DFT (r2SCAN) gives a bismuth dopant on a silicon site (next to 4 Si) in Sn2GeSi5 (space group #160) (1 of 20 replaced) a unit cell dimension a of 4.115 Å, a lattice parameter c of 40.04 Å, an average distance from the dopant site to its 4 nearest neighbors of 2.715 Å and a change in cell volume per atom of 2.541 %.
DFT (PBEsol) predicts that V substituting for Mo in ReMoO6 (space group P4mm) (1 in 4) has a unit cell dimension a of 5.290 Å, a lattice parameter c of 3.836 Å, an average distance from the dopant site to its 6 nearest neighbors of 1.887 Å and a change in cell volume per atom of -0.664 %.
DFT (PBEsol) predicts that a fluorine dopant on an oxygen site in PdCoOS (space group #160) (1 of 7 replaced) has a unit cell dimension a of 3.018 Å, a lattice parameter c of 19.20 Å, an average distance from the dopant site to its 4 nearest neighbors of 2.108 Å and a change in cell volume per atom of 0.673 %.
DFT (LDA) predicts that a 2D sheet of Sn2TeSe has a unit cell dimension a of 4.322 Å, an average distance from each atom to its closest neighbor of 2.783 Å, a thickness t measured between outermost atomic centres of 2.959 Å and a nearest-neighbor distance averaged over Te atoms of 2.896 Å.
DFT (r2SCAN) predicts that a niobium dopant on a titanium site (site 1 of 3) in TaTi3Si3Ge (space group #25) (1 of 12 replaced) has a unit cell dimension a of 3.583 Å, a length of lattice vector b of 4.527 Å, a lattice parameter c of 7.515 Å, an average distance from the dopant site to its 12 nearest neighbors of 2.845 Å and a change in cell volume per atom of 0.607 %.
PBE+D3(BJ) predicts that a bromine dopant on a selenium site (site 4 of 4) in W3MoSe8 (space group #25) (12.5% Br doping) has a unit cell dimension a of 3.273 Å, a length of lattice vector b of 12.99 Å, a lattice parameter c of 5.660 Å, an average distance from the dopant site to its 3 nearest neighbors of 2.651 Å and a change in cell volume per atom of 1.097 %.
DFT (PBE) gives a 2D sheet of MnBi2Te4 a unit cell dimension a of 4.333 Å and a thickness t measured between outermost atomic centres of 10.87 Å.
PBE+D3(BJ) gives an iodine dopant on a sulfur site in In4Se3S (space group #156) (1 of 4 replaced) a unit cell dimension a of 4.033 Å, a lattice parameter c of 16.82 Å, an average distance from the dopant site to its 3 nearest neighbors of 2.978 Å and a change in cell volume per atom of 2.606 %.
DFT (PBE) gives HgZn3Te4 (space group P3m1) a unit cell dimension a of 4.428 Å and a lattice parameter c of 14.62 Å.
DFT (PBE) gives a cadmium dopant on an indium site (site 2 of 2) in InGaAlN3 (space group #8) (1 of 6 replaced) a unit cell dimension a of 12.29 Å, a length of lattice vector b of 3.265 Å, a lattice parameter c of 7.841 Å, an average distance from the dopant site to its 4 nearest neighbors of 2.242 Å and a change in cell volume per atom of 0.165 %.
PBE+D3(BJ) gives N substituting for O in alpha-SnO (space group P4/nmm) (under +1.2% of biaxial strain in the (001) plane, 12.5% N) a unit cell dimension a of 3.883 Å, a lattice parameter c of 4.682 Å, an average distance from the dopant site to its 4 nearest neighbors of 2.203 Å and a change in cell volume per atom of -0.776 %.
PBE+D3(BJ) predicts that a nitrogen dopant on a carbon site in Ti2CO2 (space group #119) (1 of 5 replaced) has a unit cell dimension a of 3.264 Å, a lattice parameter c of 11.52 Å, an average distance from the dopant site to its 4 nearest neighbors of 2.011 Å and a change in cell volume per atom of -2.259 %.
DFT (r2SCAN) predicts that a phosphorus dopant on a sulfur site (next to 3 Cd and 1 Hg) in CdHgS2 (space group #160) (1 of 14 replaced) has a unit cell dimension a of 4.176 Å, a lattice parameter c of 20.47 Å, an average distance from the dopant site to its 4 nearest neighbors of 2.481 Å and a change in cell volume per atom of -0.168 %.
DFT (r2SCAN) gives Ga substituting for Al (site 3 of 3) in ZrAl3 (space group C2/m) (1 in 24) a unit cell dimension a of 5.645 Å, a length of lattice vector b of 5.647 Å, a lattice parameter c of 9.081 Å, an average distance from the dopant site to its 12 nearest neighbors of 2.905 Å and a change in cell volume per atom of -0.011 %.
DFT (PBEsol) gives Sc2GaN3 (space group P-3m1) (under -0.5% of biaxial strain in the (0001) plane ({111} on the underlying cubic axes)) a unit cell dimension a of 3.108 Å and a lattice parameter c of 7.525 Å.
DFT (PBEsol) gives a (10-10) film of MoC (about 8 Å thick) a unit cell dimension a of 2.886 Å, a length of lattice vector b of 5.675 Å, an average distance from each atom to its closest neighbor of 2.120 Å and a thickness t measured between outermost atomic centres of 6.135 Å.
DFT (PBEsol) predicts that Bi substituting for S in rock-salt CdS (space group Fm-3m) (1 in 16) has a unit cell dimension a of 5.444 Å, an average distance from the dopant site to its 6 nearest neighbors of 2.874 Å and a change in cell volume per atom of 2.969 %.
DFT (PBEsol) predicts that Se substituting for N (site 4 of 5) in Ta3Nb3CN5 (space group P4mm) (5% Se) has a unit cell dimension a of 3.101 Å, a lattice parameter c of 13.69 Å, an average distance from the dopant site to its 6 nearest neighbors of 2.527 Å and a change in cell volume per atom of 3.527 %.
DFT (PBE) predicts that B8 magnesium telluride has a unit cell dimension a of 4.233 Å, a lattice parameter c of 6.881 Å, a ρ of 4.725 g cm⁻³, an average distance from each atom to its closest neighbor of 2.989 Å and a minimum nearest-neighbour distance of 2.989 Å. When MgTe (wurtzite, P63mc) is measured, the density is 3.85 g/cm³.
DFT (r2SCAN) predicts that hexagonal close-packed titanium has a unit cell dimension a of 2.934 Å and a lattice parameter c of 4.641 Å. When it is measured, a = 2.95, c = 4.688 Å (A3 (hcp)).
DFT (PBE) predicts that Cl substituting for O in MgO (space group Fm-3m) (1 in 27) has a unit cell dimension a of 4.310 Å, an average distance from the dopant site to its 6 nearest neighbors of 2.371 Å and a change in cell volume per atom of 4.561 %.
DFT (PBE) predicts that fcc cobalt metal has a unit cell dimension a of 3.529 Å, a ρ of 8.905 g cm⁻³, an average distance from each atom to its closest neighbor of 2.496 Å and a minimum nearest-neighbour distance of 2.496 Å. As measured, Co (Fm-3m) has a = 3.54 Å (γ, fcc, high-temperature phase) and a density of 8.8 g/cm³ (fcc, 298 K).
DFT (r2SCAN) predicts that a zirconium dopant on a vanadium site in trisodium orthovanadate (space group #121) (1 of 4 replaced) has a unit cell dimension a of 5.020 Å, a lattice parameter c of 9.678 Å, an average distance from the dopant site to its 4 nearest neighbors of 1.964 Å and a change in cell volume per atom of 3.569 %.
DFT (PBEsol) gives HfWO5 (space group #26) a unit cell dimension a of 3.527 Å, a length of lattice vector b of 11.29 Å, a lattice parameter c of 6.014 Å, a ρ of 6.137 g cm⁻³, an average distance from each atom to its closest neighbor of 1.843 Å and an average bond length from W to its 4 closest atoms of 1.808 Å.